Calculated properties

| crystal | space group | case | theory | remark | formation energy from the elements [eV per atom] | experiment |
|---|---|---|---|---|---|---|
| MgSiO3 perovskite | - | - | r²SCAN | - | -2.92 | formation enthalpy = -1457 kJ/mol (Mg-perovskite, 298 K) |
| PdPtFeTe6 | P312 | - | MACE-MPA-0 (machine-learned potential) | - | -0.30 | - |
| Pd2NCl | P-6m2 | - | GGA-PBEsol | doubtful: it includes the strain energy of another functional's geometry | 0.69 | - |
| Ru3GaC | Pm-3m | - | r²SCAN+rVV10 | - | 0.06 | - |
| Fe6Co2MnNi | I4mm | ordered I4mm structure with 57% unlike-atom pairs | PET-OMat-S (machine-learned potential) | - | 0.01 | - |
| Cu2MgGeSe4 | I-4 | - | SG4 | - | -0.43 | - |
| BaSrPCl | R3m | - | PET-MAD-S 1.6 (machine-learned potential) | - | -1.98 | - |
| HfPdPtAl | F-43m | - | r²SCAN | - | -1.00 | - |
| Ba4RhAg3 | R-3m | - | GGA-PBEsol | - | -0.16 | - |
| La4Sc3InO12 | P-1 | - | r²SCAN | - | -3.63 | - |
| ZrTi2SnS8 | P3m1 | - | r²SCAN+rVV10 | - | -1.38 | - |
| TaMnAu6 | C2/m | - | GGA-PBEsol | - | -0.03 | - |
| HfFePtSi2 | I-4m2 | - | r²SCAN | - | -0.65 | - |
| Sc2In2GaN5 | R3m | - | GGA-PBEsol | - | -0.77 | - |
| SnGe2 | P6222 | - | r²SCAN | - | 0.47 | - |
| Sn6S2SeTe3 | Pmmm | - | GGA-PBEsol | - | -0.30 | - |
| AuBiOSe | P4/nmm | - | r²SCAN | - | -0.58 | - |
| Pd7Ni2Sn2Sb | P-3m1 | - | GGA-PBEsol | - | -0.36 | - |
| LiNi5 | R32 | - | LAK | doubtful: it includes the strain energy of another functional's geometry | 0.08 | - |
| TaTiW2 | Fm-3m | - | HSE | - | 0.04 | - |
| IrCoSi | P4/nmm | - | GGA-PBEsol | - | -0.46 | - |
| InAl3NAs3 | P3m1 | - | MS-B86bl | - | -0.20 | - |
| WRhCoCu | F-43m | - | DFT-LDA | - | 0.06 | - |
| V5Cr4 | I4/mmm | - | SevenNet-0 (machine-learned potential) | - | -0.11 | - |